Calculated properties

| crystal | symmetry | system | theory | max. displacement of host atoms [Å] |
|---|---|---|---|---|
| B1 lead sulfide | - | neutral interstitial F, 32-atom supercell | PBEsol | 0.273 |
| tetragonal barium titanate | #99 | neutral missing O atom (next to 1 Ti), 30-atom supercell | PBEsol | 0.244 |
| CuAu-type copper indium diselenide | - | neutral Cu self-interstitial, 32-atom supercell | r2SCAN | 0.200 |
| W2Ta3 | #69 | neutral interstitial O, 35-atom supercell | r2SCAN | 0.356 |
| hexagonal H2CdO2 | - | neutral O self-interstitial, -1.6% biaxial strain in the (0001) plane of the ordered structure, 45-atom supercell | PBE+D3(BJ) | 1.093 |
| TaSiC2 | #156 | neutral C self-interstitial, 36-atom supercell | PBE | 0.338 |
| Al2CS | #160 | neutral missing Al atom (4-fold site), -2% biaxial strain in the (0001) plane of the ordered structure, 28-atom supercell | PBE | 0.361 |
| hexagonal tungsten carbide | - | neutral interstitial O, 36-atom supercell | PBEsol | 0.623 |
| barium calcium tungstate | #87 | neutral missing O atom (6-fold site), 30-atom supercell | r2SCAN | 0.120 |
| B2 cesium hydride | - | neutral Cs self-interstitial, 32-atom supercell | PBE | 1.065 |
| aluminum arsenide | - | neutral As self-interstitial, 54-atom supercell | PBE | 1.300 |
| BaTi2Sb2S | #123 | neutral missing Ti atom, 24-atom supercell | PBEsol | 0.074 |
| ordered GaP0.75As0.25 | #115 | neutral P self-interstitial, 32-atom supercell | PBE | 0.650 |
| chalcopyrite copper gallium sulfide | - | neutral Cu self-interstitial, 32-atom supercell | r2SCAN | 0.203 |
| 2H graphite (carbon) | - | neutral C self-interstitial, 36-atom supercell | rev-vdW-DF2 | 0.759 |
| β-germanium nitride | #176 | neutral Ge self-interstitial, 28-atom supercell | PBE | 0.059 |